| crystal | space group | theory | DOS near E_F (about ±0.4 eV) [states/eV per atom] | spin polarization near E_F [%] | largest atomic spin magnetic moment [μB] |
|---|---|---|---|---|---|
| CoNi3Cu2In2 | Fmmm | r²SCAN+rVV10 | 0.510 | -20.11 | 1.712 |